Calculated properties

compound  system  functional  remark  Hirshfeld charge on Ru in the product [e]
gas-phase oxidative addition Ru(C2H5)Cp(CO) + PH3 → RuH(C2H5)(PH2)Cp(CO)  -  ωB97X-D3(BJ)  -  0.33
vapor-phase oxidative addition (OA) step Ru(CO)<sub>3</sub> + HBr → RuHBr(CO)<sub>3</sub>  -  ωB97X-D3(BJ)  -  0.25
gas-phase oxidative addition Ru(acac)2(CO) + CH3CH2I → Ru(C2H5)(acac)2I(CO)  acac: acetylacetonate  ωB97X-D3(BJ)  the path may end in a higher isomer of the product  0.48